Formula & Symmetry & Case & Method & Remark & Formation energy [eV atom⁻¹] & experiment \\
\hline
ZnRu2W & Fm-3m & - & r²SCAN+SOC & - & -0.17 & - \\
Ti4Mo3 & Cm & - & r²SCAN+SOC & doubtful: it includes the strain energy of another functional's geometry & -0.08 & - \\
Zr6FeSn2 & P-62m & - & r2SCAN & - & -0.38 & - \\
ordered AgCNTe0.75S0.25 & Pm & - & PBEsol & - & 0.39 & - \\
SnInPd2Sr & P4/nmm & - & r2SCAN & - & -0.74 & - \\
V2Pd3Au3 & Fmmm & - & PBEsol & - & -0.09 & - \\
GaCoMo4Se8 & F-43m & - & PBEsol & - & -0.46 & - \\
ordered Al0.5Ga0.5N & P3m1 & - & PET-OMAD-S+D3(BJ) (machine-learned potential) & - & -1.11 & - \\
AuPd2RhMg4 & R-3m & - & PET-OMat-S (machine-learned potential) & - & -0.64 & - \\
RbKAg2Te2 & P-3m1 & - & r2SCAN & - & -0.77 & - \\
GeP & R-3m & - & r2SCAN & doubtful: it includes the strain energy of another functional's geometry & -0.01 & GeP (C2/m): formation enthalpy -21 kJ/mol (298.15 K) \\
Ag8Rh & I4/mmm & - & rVV10 & doubtful: it includes the strain energy of another functional's geometry & 0.09 & - \\
Na2SnI4 & Cmmm & - & PET-OMat-S (machine-learned potential) & - & -1.08 & - \\
La2Ru2Ir2AsP3 & C2 & - & r²SCAN+SOC & - & -1.06 & - \\
Sn4GeS5Se5 & Cm & sheet, 1 layer & r²SCAN+rVV10 & - & -0.37 & - \\
Ni2MnRhSe8 & C2/m & - & PBEsol & not the ground state; doubtful: it includes the strain energy of another functional's geometry & -0.34 & - \\
CaY2O4 & Fd-3m & - & OFR2 & - & -3.46 & - \\
ordered Pb4SnSe1.5S1.5Te2 & Amm2 & - & r2SCAN & - & -0.50 & - \\
NbTi5 & Amm2 & - & vdW-DF2 & doubtful: it includes the strain energy of another functional's geometry & 0.06 & - \\
Cu3PdPt2 & P4/mmm & - & LDA & doubtful: it includes the strain energy of another functional's geometry & -0.06 & - \\
Mo2CuYO8 & P-1 & - & PBEsol & - & -2.18 & - \\
Cs2AgCuCl6 & I4/mmm & - & r2SCAN & - & -1.36 & - \\
ordered HfSe1.25S0.75 & Pm & - & r²SCAN+D3(BJ) & - & -1.67 & - \\
VFe2SnPb2 & Amm2 & - & PBEsol & - & 0.21 & - \\